With r²SCAN ΔSCF on r²SCAN+rVV10 geometries, we obtain for a surface Zn atom (bonded to 3 O, and to O of the adsorbate; 1.6 Å below the adsorbate-free surface's top heavy atom) beside reacted HCOOH (split into CHO2 (on In and Zn) and H (on O)) on pristine surface of amorphous InGaZnO4 (surface coverage 0.86 nm⁻²) (remark: its lab check passed, but had no case like this; one small patch, and a learned potential made the glass; its calibration, in a metal, may not carry over; other products may be lower) a core-level Zn 2p3/2 binding energy (from the vacuum level of the adsorbate-free surface, calibrated to one measured line) of 1027.64 eV.

With r²SCAN-D4//ωB97X-D3(BJ), we obtain for the reaction IrI3(g) + e⁻ → IrI2⁺(g) + I⁻(g) + e⁻ (remark: not checked against measurements; a ground state's spin is unsure) a thermochemical threshold energy at 0 K of 7.40 eV.

With transition-state theory on RPBE with r²SCAN+rVV10's prefactor, we obtain for one adsorbed Ti atom on an Cu(110) substrate (remark: the same calculation in r2SCAN+rVV10 missed its lab check on barriers; the adatom is metastable, as it's lower once it enters or rearranges the surface; the prefactor is assumed, and may be tenfold off; only a scale, as the barrier is under 3 kT) a rate per path of exchange with a surface atom (100 °C) of 1.9e+11 s⁻¹, a rate per path of exchange with a surface atom (250 °C) of 4e+11 s⁻¹ and a rate per path of exchange with a surface atom (400 °C) of 6.1e+11 s⁻¹.

Calculations on the band of the antisymmetric Al-N stretch of NH bonded to three Al (mixed with the skeletal bend at NH bonded to three Al; skeletal bend at Al bonded to F and three N; 7 modes per cell) on AlN(10-10), with one F on each top Al and one H on each top N (A_cell = 0.9 nm²) with rev-vdW-DF2 yield a mean length of the stretching bonds of 1.893 Å.